formula  symmetry  theory  remark  energy of formation [eV per atom]
HgCdSSe  R3m, No. 160  mBEEF  doubtful: it includes the strain energy of another functional's geometry  -0.44